Calculated properties

Task: estimate the RPBE ΔSCF on r2SCAN+rVV10 geometries result for a surface Ti atom (bonded to 5 N, and to N of the adsorbate; level with the adsorbate-free surface's top heavy atom; one of 3 alike) beside adsorbed atomic N on bare, unpassivated (100) TiN (coverage 0.86 × 10¹⁴ cm⁻²) (remark: its lab check passed, but had no case like this; a bond of the surface opens).
Answer: core-level Ti 2p3/2 binding-energy shift (relative to the substrate's own line) 0.14 eV

Task: estimate the r2SCAN ΔSCF on r2SCAN+rVV10 geometries result for a surface Ti atom (bonded to 8 Si, and to I of the adsorbate; 0.1 Å above the adsorbate-free surface's top heavy atom; one of 2 alike) beside reacted SiH2I2 (split into SiH2 (on Si and Ti) and 2 × I (on Ti)) on clean (001)-oriented C54 TiSi2 surface (coverage 0.64 × 10¹⁴ cm⁻²) (remark: its lab check passed, but had no case like this; the thin slab distorts; the surface is metastable, as it has a lower form; other products may be lower).
Answer: core-level Ti 2p3/2 binding-energy shift (relative to the substrate's own line) 0.72 eV, initial-state part of the Ti 2p3/2 shift (relative to the substrate's own line) 1.01 eV and final-state (screening) part of the Ti 2p3/2 shift (relative to the substrate's own line) -0.29 eV

Task: estimate the r2SCAN ΔSCF on r2SCAN+rVV10 geometries result for a Ti atom (bonded to 4 N, and to 2 Si of the surface) of intact adsorbed Ti(NMe2)4 on bare Si(100) slab with p(2×2) dimer buckling (coverage 0.85 × 10¹⁴ cm⁻²) (remark: not checked against measurements; partly dissociated, with a bond stretched by over 18%; less sure, as electrons probably drifted into a level that the hole pulls down; less sure for a transition metal in a compound).
Answer: core-level Ti 2p3/2 binding-energy shift (relative to Ti bonded to 4 N in gaseous Ti(NMe2)4) 0.12 eV and final-state (screening) part of the Ti 2p3/2 shift (relative to Ti bonded to 4 N in gaseous Ti(NMe2)4) -2.76 eV

Task: estimate the PBEsol ΔSCF on r2SCAN+rVV10 geometries result for a Ti atom (bonded to 4 O, and to O of the surface) of intact adsorbed Ti(OMe)4 on amorphous Al2O3 surface at a coverage of 7.2 OH per nm² (coverage 0.90 × 10¹⁴ cm⁻²) (remark: not checked against measurements; one small patch, and a learned potential made the glass; the surface is metastable, as it has a lower form; less sure, as electrons probably drifted into a level that the hole pulls down; less sure for a transition metal in a compound).
Answer: core-level Ti 2p3/2 binding-energy shift (relative to Ti bonded to 4 O in gaseous Ti(OMe)4) 0.29 eV

Task: estimate the PBEsol ΔSCF on r2SCAN+rVV10 geometries result for a Ti atom (bonded to 4 N, and to Mo of the surface) of intact adsorbed Ti(NMe2)4 on bare Mo(110) surface (coverage 0.89 × 10¹⁴ cm⁻²) (remark: not checked against measurements; less sure for a transition metal in a compound).
Answer: core-level Ti 2p3/2 binding-energy shift (relative to Ti bonded to 4 N in gaseous Ti(NMe2)4, after adding the adsorbate-free surface's work function) -0.83 eV

Task: estimate the RPBE ΔSCF on r2SCAN+rVV10 geometries result for a Ti atom (bonded to 4 N, and to Al of the surface) of intact adsorbed Ti(NMe2)4 on bare, unpassivated (110) RuAl (coverage 1.00 × 10¹⁴ cm⁻²) (remark: not checked against measurements; less sure for a transition metal in a compound).
Answer: core-level Ti 2p3/2 binding-energy shift (relative to Ti bonded to 4 N in gaseous Ti(NMe2)4, after adding the adsorbate-free surface's work function) -0.76 eV

Q: What does PBEsol ΔSCF on r2SCAN+rVV10 geometries give for a Ti atom (bonded to 4 O, and to Ni of the surface) of intact adsorbed Ti(OMe)4 on bare NiAl(110) (coverage 1.08 per nm²) (remark: not checked against measurements; less sure for a transition metal in a compound)?
A: The core-level Ti 2p3/2 binding-energy shift (relative to Ti bonded to 4 O in gaseous Ti(OMe)4, after adding the adsorbate-free surface's work function) is -2.10 eV.

Q: What does HSE06 ΔSCF on r2SCAN+rVV10 geometries give for a Ti atom (in C6H18N3Ti; bonded to 3 N, and to N of the surface) of the adsorbed product of the step N-H* + Ti(NMe2)4 → N-Ti(NMe2)3* + HNMe2 on β-Si3N4(0001) with 6.0 NH2 and 6.0 NH per nm² (coverage 0.67 per nm²) (remark: not checked against measurements; the product may have lower forms; less sure, as electrons probably drifted into a level that the hole pulls down; less sure for a transition metal in a compound)?
A: The core-level Ti 2p3/2 binding-energy shift (relative to Ti bonded to 4 N in gaseous Ti(NMe2)4) is -0.55 eV.

Q: What does r2SCAN ΔSCF on r2SCAN+rVV10 geometries give for a surface Ti atom (bonded to 5 O and Cl; 2.5 Å below the surface's top heavy atom; one of 7 alike) of chlorinated rutile TiO2(110), with 2.6 terminal Cl and 2.6 bridging Cl per nm² (remark: its lab check passed, but had no case like this; the substrate's Ti line converged slowly; less sure for a transition metal in a compound)?
A: The core-level Ti 2p3/2 binding-energy shift (relative to the substrate's own line) is -0.16 eV, the initial-state part of the Ti 2p3/2 shift (relative to the substrate's own line) is -0.27 eV and the final-state (screening) part of the Ti 2p3/2 shift (relative to the substrate's own line) is 0.11 eV.